Calculated properties

compound  space group  system  theory  remark  result
AgGaGeS4  I-4  at 600 K  r²SCAN  -  lattice thermal conductivity (a) 1.2 W/(m K); lattice thermal conductivity (b) 1.2 W/(m K); lattice thermal conductivity (c) 1.3 W/(m K)
orthorhombic BaSrMnS3  Pnma, orthorhombic  at 300 K  r2SCAN+rVV10  -  lattice thermal conductivity 1.8 W/(m K); isotopically pure lattice thermal conductivity 1.8 W/(m K); lattice thermal conductivity in 100 nm grains 1.4 W/(m K); lattice thermal diffusivity 1.2 mm²/s; isochoric heat capacity 1.54 MJ/(m³ K); heat capacity weighted anharmonic linewidth percent of frequency 1.8
ThTi2O6  C2/c  at 300 K  r²SCAN  -  lattice thermal conductivity (a) 3.7 W/(m K); lattice thermal conductivity (b) 4.0 W/(m K); lattice thermal conductivity (c) 5.5 W/(m K)
Al  Fm-3m  at 600 K  r²SCAN  metallic, and in good metals electrons carry most of the heat; by r2SCAN, their part is 340 W/(m K) at 300 K; the lattice part leaves out scattering by electrons, so may be too high  lattice thermal conductivity 8.2 W/(m K); isotopically pure lattice thermal conductivity 8.2 W/(m K); lattice thermal conductivity in 100 nm grains 7.4 W/(m K); lattice thermal diffusivity 3.3 mm²/s; isochoric heat capacity 2.53 MJ/(m³ K); heat capacity weighted anharmonic linewidth percent of frequency 3.6